Computed values

A titanium vacancy defect complexed with fluorine substituting for oxygen in anatase TiO2 [I4_1/amd] was studied in HSE06 (remark: the host may rearrange around F_O–v_Ti(+2)), where its total magnetic moment in charge state +2 equals 3 μ_B. The hydrogen interstitial complexed with lanthanum substituting for zirconium in m-ZrO2 was studied in HSE06, where its total magnetic moment in charge state +1 equals 1 μ_B, its total magnetic moment in charge state 0 equals 0 μ_B and its total magnetic moment in charge state -2 equals 0 μ_B. The nitrogen self-interstitial complexed with germanium substituting for aluminum in AlN was studied in HSE06 (remark: the host may rearrange around Ge_Al–N_i(-4); Ge_Al–N_i(-4) may not be converged), where its total magnetic moment in charge state -4 equals 0 μ_B. A gallium vacancy defect complexed with zinc substituting for gallium in GaN was studied in HSE06 (remark: Zn_Ga–v_Ga(-4) may not be converged; Zn_Ga–v_Ga can rearrange into a lower defect), where its total magnetic moment in charge state -4 equals 0 μ_B. Tin substituting for gallium complexed with sulfur substituting for oxygen in beta-Ga2O3 was studied in HSE06, where its total magnetic moment in charge state +3 equals 0 μ_B and its total magnetic moment in charge state +1 equals 0 μ_B. Within HSE06, an oxygen–hafnium divacancy in m-HfO2 (remark: v_Hf–v_O(-4) may not be converged) is found to have a total magnetic moment in charge state -4 of 0 μ_B. Within HSE06, silicon substituting for boron complexed with silicon substituting for boron in cubic BN is found to have a total magnetic moment in charge state +2 of 0 μ_B, a total magnetic moment in charge state +1 of 1 μ_B and a total magnetic moment in charge state 0 of 0 μ_B. Within HSE06, phosphorus substituting for silicon complexed with phosphorus substituting for germanium in zinc-blende SiGe (alloy with ordered site occupancy) (remark: P_Ge–P_Si(+2) can rearrange into a lower defect; P_Ge–P_Si can rearrange into a lower defect) is found to have a total magnetic moment in charge state +2 of 0 μ_B. Within HSE06, beryllium substituting for aluminum in corundum (Al2O3) (remark: another spin is within 0.1 eV) is found to have a total magnetic moment in charge state +2 of 3 μ_B. Nitrogen substituting for oxygen in rhombohedral LaAlO3 was studied in HSE06, where its total magnetic moment in charge state +4 equals 1 μ_B, its total magnetic moment in charge state +3 equals 0 μ_B, its total magnetic moment in charge state 0 equals 1 μ_B and its total magnetic moment in charge state -1 equals 0 μ_B. Within HSE06, N on O's site next to Zn on In's site in bixbyite In2O3 [Ia-3] is found to have a total magnetic moment in charge state +4 of 0 μ_B, a total magnetic moment in charge state +3 of 1 μ_B, a total magnetic moment in charge state +2 of 2 μ_B, a total magnetic moment in charge state +1 of 1 μ_B and a total magnetic moment in charge state -1 of 1 μ_B. The sodium interstitial complexed with a substitutional zinc dopant in Si was studied in HSE06, where its total magnetic moment in charge state 0 equals 1 μ_B and its total magnetic moment in charge state -1 equals 0 μ_B. Within HSE06, a substitutional phosphorus dopant complexed with a substitutional gallium dopant in Ge is found to have a total magnetic moment in charge state 0 of 0 μ_B. Within HSE06, a silicon vacancy defect in 4H-SiC (remark: v_Si can rearrange into a lower defect; another spin is within 0.1 eV) is found to have a total magnetic moment in charge state 0 of 0 μ_B. Within HSE06, Al on Hf's site next to Al on Zr's site in HfZrO4 [Pc] (an ordered alloy) (remark: the host may rearrange around Al_Hf–Al_Zr(0)) is found to have a total magnetic moment in charge state 0 of 0 μ_B. Within HSE06, an indium vacancy defect complexed with magnesium substituting for indium in InP (remark: Mg_In–v_In can rearrange into a lower defect) is found to have a total magnetic moment in charge state -3 of 1 μ_B.